Computed values

| Formula | Symmetry | System | Theory | Remark | Result |
|---|---|---|---|---|---|
| NiAl3 | Pnma, #62 | Cl_i | RPBE | not checked against measurements; a host atom left its site as it relaxed | ΔEf relative to the most stable Cl site (Al-rich limit set by E_f = 0 for a native defect) 1.41 eV; ΔEf relative to the most stable Cl site (Ni-rich limit set by E_f = 0 for a native defect) 1.34 eV; defect formation energy relative to the lowest-energy Cl site, with chemical potentials halfway between their extremes 1.06 eV |
| Ba4Bi3 | I-43d | r2SCAN structure | r2SCAN | without dispersion, so weakly bound layers or chains may lie too far apart | ρλ at constant λ 44.8 ×10⁻¹⁶ Ω m² |
| a-InGaZnO4 model prepared by cooling at 3 K/ps | - | O atom (bonded to 2 In and 2 Zn; 3.80 Å from the defect) at interstitial H (charge -1; as a hydroxyl; nearest metals Ga at 2.4 Å, Ga at 2.5 Å, Zn at 2.5 Å, Ga at 2.8 Å and In at 2.8 Å) | r2SCAN | such values missed their lab check; a learned potential made the glass; the structure isn't a minimum in HSE06; metals trap two of the electrons, and in HSE06 such forms are almost never as stable as charge +1; includes a lasting rearrangement of the glass | C_Q(¹⁷O) 2.54 MHz; ηQ 0.83 |
| an O vacancy near the interface of amorphous Al2O3 on amorphous In3GaZn2O8 | - | 0.4 Å into the amorphous Al2O3 from interface 2, at a site bonded to 2 Al + 2 Zn | HSE06 | one site in one model; one charge is only metastable; a lower structure may be missing; this method missed its lab check | defect level (+2/0) above EV of a-Al2O3 3.83 eV; trap depth below the conduction band of amorphous Al2O3, +2/0 transition 1.61 eV |
| Si(100)-(2×1), with one H on each dimer atom | - | C atom (in C5H5Co; bonded to H, 2 C and Co; one of 5 alike) of the adsorbed product of the step Si-H* + CoCp2 → Si-Co(C5H5)* + CpH, coverage 0.85 per nm² | r2SCAN on r2SCAN+rVV10 geometries | the product may have lower forms; less sure, as electrons probably drifted into a level that the hole pulls down | Bader charge on C in the core-hole state, including the charge of the hole -1.24 e; screening electrons gained by the adsorbate with the core hole (Bader count, which overstates charge transfer) 0.50 |
| Os | P63/mmc, #194 | interstitial boron atom at an I₂-type stacking fault on (0001) | PBEsol on r2SCAN geometries | not checked against measurements | segregation energy at the lowest-energy site in the fault (negative = bound) -1.758 eV |
| amorphous HfO2 with 6.7 OH per nm² | - | reaction O-H* + Hf(NEtMe)4 → O-Hf(NEtMe)3* + HNEtMe (Hf(NEtMe)4 = tetrakis(ethylmethylamido)hafnium) at a full inhibitor layer of (dimethylamino)trimethylsilane (bound by SiMe3(NMe2) + H* → SiC3H9* + C2H7N; 2.5 per nm²), less one molecule per cell,, 1.19 nm² cell, gas at 10 Pa | transition-state theory on optB88-vdW//r2SCAN+rVV10 | not checked against measurements; one patch of a glass that a learned potential made; the top may be a constrained point on the way into the layer; with estimated vibrations | log10 of the reverse rate constant in s⁻¹ at 250 °C 3.4; log10 of the reaction probability at 250 °C -5.8 |
| gaseous SiF2Br | - | name: bromodifluorosilyl radical | r2SCAN-D4//ωB97X-D3(BJ) | not checked against measurements | vertical ionization energy 9.81 eV; vertical electron affinity (VEA) 1.62 eV; adiabatic electron affinity (AEA) 2.53 eV; E(neutral) − E(anion) at the anion's equilibrium geometry 3.31 eV |
| Hacac* on Ru(10-11) | - | Hacac: acetylacetone (enol) | r2SCAN+rVV10//rev-vdW-DF2 | the same calculation in rev-vdW-DF2 missed its lab check | adsorbate binding energy (negative = attractive) -2.54 eV; E_form (ref. CH4(g), H2O(g), H2(g)) 3.49 eV |
| In-Zn-O in the amorphous phase (In:Zn at. ratio 1:3) | - | O atom (bonded to 2 In and 2 Zn; 2.77 Å from the defect) at an O vacancy (charge +2; the missing O was bonded to 2 In and 2 Zn; nearest metals In at 2.1 Å, Zn at 2.6 Å, Zn at 2.6 Å, In at 2.7 Å and Zn at 3.2 Å) | r2SCAN | not checked against measurements; a learned potential made the glass; includes a lasting rearrangement of the glass; without the cell's charged background, about 0.2 eV higher per unit of positive charge; with the core hole its sign may differ | initial-state O 1s core-level binding energy shift relative to the O average in the defect-free film 0.30 eV; O 1s BE shift (initial state only, same atom, defective minus pristine) 0.25 eV |
| initially bare GaAs(110), after adsorbing 4.4 HF per nm² | - | removal of one surface atom as GaF3(g), 1.35 nm² cell | HSE06//r2SCAN+rVV10 | not checked against measurements; an upper bound | E_rem, lowest value among the sites found, any ligands sourced from the surface 3.20 eV |
| aqueous conversion of [Co(C4H5O6)(H2O)4]⁺ (octahedral, quartet, ligand bound by 1 alcohol OH and 1 carboxyl O, protonated at alcohol O, carboxyl O and coordinated alcohol O) to [Co(C4H5O6)(H2O)3]⁺ (octahedral, quartet, ligand bound by 2 alcohol OH and 1 carboxyl O, protonated at carboxyl O and coordinated alcohol O ×2) | - | balanced by liquid water; ligand, in any protonation state: L-tartrate | r2SCAN-D4/SMD//B3LYP-D4 with no outer waters | not checked against measurements | standard free energy change ΔG° at 25 °C 12.7 kJ mol⁻¹ |
| hydrogenated silicon nitride glass (SiN:H, H atomic fraction 20%) represented by Si44N62H26 | - | reaction Si-H + H2O → Si-OH + H2 of one molecule with one Si-H bond, attack at Si bearing 1 H and 3 N, leaving H attached to 1 Si, one 1.47 Å bond chosen as representative | r2SCAN+rVV10 | barely checked against measurements; the glass is a bond-switching model; probably about 0.2 eV too low, to judge by coupled cluster on molecules | transition-state energy relative to the gas-phase molecule and pristine glass 1.45 eV; Ea (from the molecule's lowest state next to the bond) 2.27 eV |
| gas-phase reaction [InF3]2 → 2 InF3 | - | - | PBE0-D3(BJ) | - | reaction enthalpy for dissociation at 298 K 187.6 kJ mol⁻¹; entropy change of the reaction at 298 K and 1 bar 166 J/(mol K) |
| gas-phase ion-pair formation e⁻ + SiF3(OMe) → SiF3⁻ + OCH3⁺ (rearranged) + e⁻ | - | - | ωB97M-V//ωB97X-D3(BJ) | not checked against measurements | thermodynamic energy threshold E_thr at 0 K 10.02 eV |
| Te in fcc Ag: grain-boundary diffusion, Σ9 (221)[1-10] symmetric tilt | - | - | r2SCAN | this method missed its lab check | relative energy of substitutional Te, referenced to the most stable Te state there 0.00 eV; energy of the Te_Ag–v_Ag pair above the most favourable Te configuration there 0.12 eV; ΔE of the Te interstitial or interstitialcy vs. the most stable Te configuration there 0.71 eV |
| GaF3 (amorphous) | - | reaction Ga(acac)* + F* + Hacac(g) → Ga(acac)2* + HF(g) at a top Ga atom (originally bonded to 5 F), 1.39 nm² surface cell | HSE06-D3(BJ)//r2SCAN+rVV10 | not checked against measurements; a state may be metastable; one site of one small amorphous model | energy change on ligand uptake -0.16 eV |
| Pca2₁ Hf0.5Zr0.5O2 with 3.12% Gd on cation sites and 1.56% F on anion sites | - | no applied stress, one quasirandom Zr16Hf15GdO63F supercell, single-domain homogeneous reversal by way of the T phase (P4_2/nmc) | LDA | the same calculation in r2SCAN+rVV10 missed its lab check; real films switch at far lower fields | ideal coercive field from the steepest point of the switching energy profile, forward 12.7 MV/cm; intrinsic coercive field from the maximum slope of the switching path, backward 13.5 MV/cm |
| a-InGaZnO (In:Ga:Zn = 1:2:1) | - | 15 O atoms (those within 4 Å of the defect) at an O vacancy holding one H (charge -1; as H on metal; the missing O was bonded to 1 In, 2 Ga and 1 Zn; nearest metals Ga at 1.6 Å, In at 1.8 Å, Ga at 2.1 Å, Zn at 2.6 Å and Zn at 3.6 Å) | r2SCAN | not checked against measurements; a learned potential made the glass; metals trap two of the electrons, and in HSE06 such forms are almost never as stable as charge +1; without the cell's charged background, about 0.2 eV higher per unit of positive charge | average defect-induced change in the initial-state O 1s binding energy of the same atoms -0.13 eV |
| Ga2O3 in the amorphous state | - | O atom (bonded to 3 Ga; 3.86 Å from the defect) at an O vacancy (charge +2; the missing O was bonded to 3 Ga; nearest metals Ga at 2.1 Å, Ga at 2.1 Å, Ga at 2.3 Å, Ga at 2.7 Å and Ga at 3.1 Å) | r2SCAN | not checked against measurements; a learned potential made the glass; without the cell's charged background, about 0.2 eV higher per unit of positive charge; with the core hole its sign may differ | initial-state O 1s core-level binding energy shift relative to the O average in the defect-free film -0.11 eV; O 1s BE shift (initial state only, same atom, defective minus pristine) 0.09 eV |
| CdS | P63mc, #186 | deformation-type intrinsic stacking fault (I2) on (0001), compressed by 3% perpendicular to the plane, with the work term for that constant stress included, periodic images 53 Å apart | r2SCAN | not checked against measurements | computed narrowing of the energy gap Eg 0.035 eV; ΔE_VBM (E_VBM minus that of the perfect crystal) 0.012 eV; E_CBM − E_CBM(perfect crystal) -0.023 eV |
| fcc Al(100) under a thin melt-quenched SiO2 layer | - | layer of 40 atoms per nm², mean of 2 samples, 128 Å² surface cell | PBEsol + Boltzmann transport | the same calculation in r2SCAN missed its lab check; a learned potential made the layer | complement of the specularity parameter, 1 - p (0 for specular scattering) 0.726; dρ/d(1/t) per surface in the thick-film limit 7.69 μΩ cm nm |
| gaseous MoO2(acac)2 | - | name: bis(acetylacetonato)dioxomolybdenum | ωB97M-V//ωB97X-D3(BJ) | not checked against measurements | vertical ionization energy 8.81 eV; adiabatic ionization energy (AIE) 8.11 eV; vertical electron affinity (VEA) 0.60 eV; adiabatic electron affinity (AEA) 1.36 eV; E(neutral) − E(anion) at the anion's equilibrium geometry 1.99 eV |
| zinc-blende SiGe | F-43m | H migration by the interstitial mechanism, an ordered alloy, path: the lowest for long-range travel, charge +1 | HSE06 | not checked against measurements | migration barrier Em 0.65 eV; activation volume for migration (positive when the barrier increases with pressure) -5.6 Å³; minimum ∂Em/∂ε_biax over orientations, (001) plane, tensile strain positive 32 meV/%; strain derivative of the migration barrier for biaxial strain in the (001) plane (tensile positive), maximum over orientations 41 meV/%; minimum strain derivative of the migration barrier over orientations, uniaxial stress along [110] (tensile strain positive) 3 meV/%; upper limit over orientations of the slope of hopping barrier versus tensile strain, uniaxial loading along [110] 28 meV/% |